Simulation summary

According to r²SCAN, slip by 1/2[110] on (001) in BeTe (F-43m) (between atomic planes 1.42 Å apart) (remark: not checked against measurements) has an unstable SFE with out-of-plane relaxation only of 2316 mJ/m², a fractional slip displacement at the energy maximum, relaxed only along the plane normal of 0.5 and an ideal shear strength (atoms relaxed only normal to the slip plane) of 19.32 GPa. According to r²SCAN, 1/6[11-2](111) slip in SiC (F-43m) (glide-set plane, 2% in-plane biaxial tension) (remark: not checked against measurements) has an unstable SFE with out-of-plane relaxation only of 2752 mJ/m², a fractional slip displacement at the energy maximum, relaxed only along the plane normal of 0.5, an ideal shear strength (atoms relaxed only normal to the slip plane) of 48.11 GPa and a GSFE at full slip (normal relaxation only) of 39.6 mJ/m². According to LDA on r2SCAN geometries, shear displacement by [010] across the (001) plane in PdSi (Pnma) (0.88 Å gap between the atomic planes sheared past each other, unit cell with b < a < c) (remark: not checked against measurements) has a γus (normal and lateral relaxation) of 1270 mJ/m². According to LDA on r2SCAN geometries, 1/2[1-11](121) slip in CuAl₂ (I4/mcm) (d = 1.17 Å between the atomic planes on either side of the cut) (remark: not checked against measurements) has an unstable SFE with out-of-plane relaxation only of 1054 mJ/m².